Computed values

cubic MgScIrGe (space group F-43m) | DFT-PBEsol | theoretical energy band gap: 0.43 eV
monoclinic Cu2NiSiO4 (space group P2/m), under uniaxial strain of +1.6% in the [001] direction | DFT-HSE06 | theoretical energy band gap: 2.87 eV
orthorhombic ordered Ga0.2Al0.8N (space group Immm), at 9 GPa | DFT-HSE06 | theoretical energy band gap: 4.84 eV
Ag4Zn2Si2Se3S5 (space group P1), +3% uniaxial strain along [100] | GW (G0W0 from r2SCAN) | theoretical energy band gap: 2.44 eV